DFT-PBEsol gives tetragonal BaRh<sub>2</sub>AsP (100) in I4mm, no. 107 (4.0-Å-thick slab) a surface energy γ of 1.13 J/m². PET-MAD-S 1.6+D3(BJ) (machine-learned potential) predicts that rhombohedral gallium(III) sulfide (11-20) in R-3c, no. 167 (6.2-Å-thick slab) has a surface energy γ of 0.52 J/m². DFT-PBE predicts that silver (111) (16.8-Å-thick slab) has a surface energy γ of 0.75 J/m². Experiment gives Ag (Fm-3m) a mean surface energy of 1.14 J/m² (crystal-vapour). DFT-PBE gives hexagonal tungsten mononitride (10-10) in P6<sub>3</sub>/mmc, no. 194 (9.8-Å-thick slab) (remark: doubtful: it includes the strain energy of another functional's geometry) a surface energy γ of 1.99 J/m².